Within PET-OMat-S (machine-learned potential), ordered Sn0.5Si0.5C (space group P3m1) is found to have an elastic constant C44 of 99.79 GPa.
Within r2SCAN+D3(BJ), TiSnS2Te2 (space group P3m1) is found to have a density of states within about 0.4 eV of the Fermi level of 0.340 states/eV per atom.
Within vdW-DF-C09, substitutional Au on the Fe site in iron aluminate spinel (site fraction 1/4) (remark: doubtful) is found to have a density of states within about 0.4 eV of the Fermi level of 0.292 states/eV per atom and a spin polarisation near the Fermi level of -32.71 %.
Within DFT (PBE), a (110) thin film of InP (indium phosphide) (~8 Å thick, outermost P replaced by Sb) is found to have an electron affinity of 3.63 eV.
A neutral Mg vacancy (site 3 of 3) in ordered MgS0.8Te0.2 (space group R-3m) (30-site supercell, all Δμ = 0 relative to the elemental phases) was studied in PET-MAD-S 1.6 (machine-learned potential), where its formation energy equals 3.54 eV.
Within DFT (LDA), neutral interstitial H in BaTiSi3O9 (space group P-6c2) (28-atom supercell) is found to have a net spin moment of the cell of 1 μB and a largest spin moment on one atom of 0.523 μB.
Within rSCAN, a two-dimensional (2D) nanosheet of Sn2PbGe3Se6 (remark: doubtful) is found to have an electron affinity of 3.66 eV.
The (11-20) surface of CuPt-ordered Ga2AsSb (space group R3m) (4.2 Å film) was studied in DFT (PBEsol), where its mean distance to the nearest neighbour equals 2.460 Å, its distance between the film's outermost nuclei equals 2.903 Å and its shortest distance between two atoms equals 2.404 Å.
Within DFT (PBEsol), substitutional As on the Si site (next to 3 Pb and 1 Si) in PbSi3 (space group R3m) (As doping level: 16.7%) is found to have a density of states within about 0.4 eV of the Fermi level of 0.387 states/eV per atom.
Within HSE06@PBE, LiAg3Mg2C4O12 (space group P1) is found to have a calculated band gap of 3.65 eV.
Pd3In2PCl (space group R3m) was studied in DFT (PBEsol), where its density of states within about 0.4 eV of the Fermi level equals 0.398 states/eV per atom.
Substitutional Y on the Zr site (site 2 of 2) in ordered Hf0.25Zr0.75O2 (space group Pmm2) (site fraction 1/6) was studied in DFT (PBEsol) (remark: doubtful), where its net spin moment of the cell equals 0.422 μB and its largest spin moment on one atom equals 0.063 μB.
Within DFT (PBE), a (110)-oriented silicon-I surface (17.4 Å slab, dangling bonds saturated with H) is found to have an electron affinity of 3.79 eV.
Within DFT (PBE), a (110)-oriented PtAu surface (space group P4/mmm) (film thickness 6.0 Å) is found to have a work function of 5.53 eV.
Within DFT (PBE), a (11-20)-oriented MnFeTe2 surface (space group P-3m1) (film thickness 4.1 Å) is found to have a largest spin moment on one atom of 4.081 μB.
The (110) facet of NbN (niobium nitride) (space group I41md) (film thickness 5.1 Å) was studied in DFT (PBEsol) (remark: doubtful: the gap is so narrow that the bands may be crossed or inverted), where its calculated smallest direct gap equals 0.313 eV.